Computed values

r²SCAN predicts that tetragonal Ti2AuAl2 (P4/mbm) has a unscreened plasma energy of free electrons of 2.37 eV, a least unscreened plasma energy over polarisations of 1.83 eV, a lowest plasmon of 14.48 eV, a sunlight absorbed by an opaque piece of 47 %, a daylight through a 10 nm film of 23 % and a width of hyperbolic range of 0.05 eV.